orthorhombic La₂TiO₅(010)/cubic Cs₂TeBr₆(100) interface | r²SCAN+rVV10 | work of separation: 0.30 J m-2 | minimum atom–atom distance between film and substrate: 3.00 Å | interface dipole potential: -0.02 eV
Al(001) in contact with rutile-structured TiO₂(101) | r²SCAN+rVV10 (remark: this method failed its lab check) | work of separation: 1.37 J m-2 | metal–substrate work of adhesion W_a (not exceeding 2σ_metal): 1.37 J m-2 | equilibrium contact angle: 82 degrees
I4/mcm TiSb2(110) on Im-3m Mo(110) | r²SCAN+rVV10 | work of separation: 3.36 J m-2 | minimum atom–atom distance between film and substrate: 2.61 Å | work function of TiSb₂ minus that of Mo: 0.12 eV
P4/mmm TaRu(101) on I4/mmm Ba2ZrO4(001) | r²SCAN+rVV10 (remark: this method failed a lab check: work of separation) | work of separation: 1.67 J m-2
Ni(111) in contact with Ta-ended tungsten carbide-structured TaN(101̄1) | r²SCAN+rVV10 | work of separation: 4.69 J m-2 | metal–substrate work of adhesion W_a (not exceeding 2σ_metal): 4.69 J m-2 | equilibrium contact angle: 26 degrees | equilibrium interfacial distance d_0: 2.14 Å
cubic Y₃Al₅O₁₂(100)/cubic CaSe(100) interface | r²SCAN+rVV10 | work of separation: 0.93 J m-2 | minimum atom–atom distance between film and substrate: 2.14 Å | interface dipole potential: -0.06 eV
hexagonal Be(0001)/cubic CdS(110) interface | r²SCAN+rVV10 (remark: this method failed a lab check: work of separation) | work of separation: 0.78 J m-2
cubic BeSe(110)/M'-GdTaO₄(001) interface | r²SCAN+rVV10 | work of separation: 1.15 J m-2 | minimum atom–atom distance between film and substrate: 1.50 Å | interface dipole potential: 0.46 eV
trigonal Ag₂BaS₂(0001)/orthorhombic MoO₃(100) interface | r²SCAN+rVV10 | work of separation: 0.40 J m-2 | minimum atom–atom distance between film and substrate: 2.35 Å | interface dipole potential: -1.26 eV
β-Mo₂N(001)/half-Heusler NbFeSb(100) interface | r²SCAN+rVV10 (remark: this method failed a lab check: work of separation) | work of separation: 3.15 J m-2
R32 Ni3S2(01-12) on Fm-3m ZrC(100) | r²SCAN+rVV10 | work of separation: 2.94 J m-2 | minimum atom–atom distance between film and substrate: 1.83 Å | work function of Ni₃S₂ minus that of ZrC: 0.85 eV
V(110) in contact with TaN-ended Ta₂N(1̄21̄1) | r²SCAN+rVV10 (remark: this method failed its lab check) | work of separation: 4.74 J m-2 | metal–substrate work of adhesion W_a (not exceeding 2σ_metal): 4.74 J m-2 | equilibrium contact angle: 52 degrees
cubic VN(100)/tetragonal TiGa₃(001) interface | r²SCAN+rVV10 | work of separation: 2.44 J m-2 | minimum atom–atom distance between film and substrate: 1.98 Å | work function of VN minus that of TiGa₃: -0.78 eV
Mo(110) on Nb2C(0001) (anti-CdI2 structure) | r²SCAN+rVV10 | work of separation: 5.32 J m-2 | metal–substrate work of adhesion W_a (not exceeding 2σ_metal): 5.32 J m-2 | equilibrium contact angle: 55 degrees | equilibrium interfacial distance d_0: 2.41 Å
orthorhombic Rb₂S₃(010)/Ruddlesden-Popper Ca₃Ti₂O₇(100) interface | r²SCAN+rVV10 | work of separation: 0.49 J m-2 | minimum atom–atom distance between film and substrate: 2.70 Å | interface dipole potential: -0.69 eV
monoclinic Pt₆Si₅(001)/trigonal CaMg₂Sb₂(0001) interface | r²SCAN+rVV10 (remark: this method failed a lab check: work of separation) | work of separation: 1.67 J m-2
Ni(001) in contact with CaF₂(110) | r²SCAN+rVV10 (remark: this method failed a lab check: a work of adhesion's change between two substrates) | work of separation: 0.65 J m-2 | metal–substrate work of adhesion W_a (not exceeding 2σ_metal): 0.65 J m-2 | equilibrium contact angle: 141 degrees
tetragonal MgAs₄(103)/cubic Cu₃VS₄(110) interface | r²SCAN+rVV10 | work of separation: 0.81 J m-2 | minimum atom–atom distance between film and substrate: 2.30 Å | interface dipole potential: 0.36 eV
Cu(001) in contact with Sr-ended SrHfO₃(101) | r²SCAN+rVV10 (remark: this method failed a lab check: a work of adhesion's change between two substrates) | work of separation: 1.02 J m-2 | metal–substrate work of adhesion W_a (not exceeding 2σ_metal): 1.02 J m-2 | equilibrium contact angle: 120 degrees
hexagonal Tc(101̄0)/orthorhombic Ti₉Se₂(010) interface | r²SCAN+rVV10 | work of separation: 3.31 J m-2 | minimum atom–atom distance between film and substrate: 2.39 Å | work function of Tc minus that of Ti₉Se₂: 0.55 eV
hexagonal Sr(101̄0)/rhombohedral Cs₂O(0001) interface | r²SCAN+rVV10 (remark: this method failed a lab check: work of separation) | work of separation: 0.19 J m-2
monoclinic Pd₇Se₂(101̄)/cubic CsPbF₃(100) interface | r²SCAN+rVV10 (remark: this method failed a lab check: work of separation) | work of separation: 0.64 J m-2
rhombohedral TlBiS₂(0001)/hexagonal WS₂(0001) interface | r²SCAN+rVV10 | work of separation: 0.21 J m-2 | minimum atom–atom distance between film and substrate: 3.32 Å | interface dipole potential: -0.18 eV
hexagonal WN(101̄2)/tetragonal AgInS₂(110) interface | r²SCAN+rVV10 (remark: this method failed a lab check: work of separation) | work of separation: 2.15 J m-2